Computed values

crystal  symmetry  case  functional  remark  result
BaCaCu4O4  I-4m2  -  GGA-PBE  -  volume 15.5 Å³ per atom
Rh  Fm-3m  (001) surface, 9.5 Å film  GGA-PBE  doubtful: it includes the strain energy of another functional's geometry  surface energy 2.35 J/m²